substrate-free Hf₀.₅Zr₀.₅O₂ film 6 cation layers thick, cut parallel to the (100) plane of the antipolar Pbca crystal, indexing cell: 10.0 × 5.2 × 5.1 Å, cation order: alternating Hf/Zr planes, biaxial strain: -1.5%, adsorbates: none by r2SCAN+rVV10 (remark: not checked against measurements) -> magnitude of the lateral cation–anion polar displacement at the film's mid-thickness 0.050 angstrom, magnitude of the out-of-plane cation off-centering relative to the anions at the slab center 0.002 angstrom
free-standing (010) slab of monoclinic (P21/c) HfO₂ with 6 cation layers, no adsorbates by r2SCAN+rVV10 (remark: not checked against measurements) -> magnitude of the lateral cation–anion polar displacement at the film's mid-thickness 0.056 angstrom, magnitude of the out-of-plane cation off-centering relative to the anions at the slab center 0.000 angstrom
vacuum-separated ZrO₂ (110) slab containing 2 cation planes and constructed from the tetragonal structure (space group P42/nmc), indices based on a 3.6 × 3.6 × 5.2 Å unit cell, bare surfaces, symmetry preserved by r2SCAN+rVV10 (remark: not checked against measurements; keeps its phase only while its symmetry is held) -> magnitude of the lateral cation–anion polar displacement at the film's mid-thickness 0.143 angstrom, magnitude of the out-of-plane cation off-centering relative to the anions at the slab center 0.000 angstrom
free-standing TiO₂ in the rutile structure (P42/mnm, (100) slab, thickness = 6 cation layers), no adsorbates by r2SCAN+rVV10 (remark: not checked against measurements) -> magnitude of the lateral cation–anion polar displacement at the film's mid-thickness 0.093 angstrom, magnitude of the out-of-plane cation off-centering relative to the anions at the slab center 0.000 angstrom